Q: What does LAK + Landauer transport give for W at the Σ27 (115)[1-10] symmetric tilt grain boundary in fcc Cu (substituting for Cu, 1.0 solute atoms per nm²) (remark: the same calculation in r2SCAN missed its lab check on pure metals' clean boundaries; may depend on the cell's size; may not be converged; the boundary changed form in its last relaxation)?
A: The impurity-induced excess boundary resistance (resistance × area) is 0.293 fΩ m², the resistance–area product (RA) is 0.417 fΩ m², the mean electron reflection probability is 32.0 % and the area-normalised Landauer conductance, G/A is 0.7656 ×10¹⁵ S/m².

Task: estimate the rev-vdW-DF2 result for the NiAl(100) slab with one Mg atom substituted at the Ni site 1.4 Å below its Al-terminated surface (remark: this method missed its lab check on pure metals; the clean slab may be magnetic).
Answer: incorporation energy of Mg in place of Ni with respect to crystalline Mg and ferromagnetic crystalline Ni 1.89 eV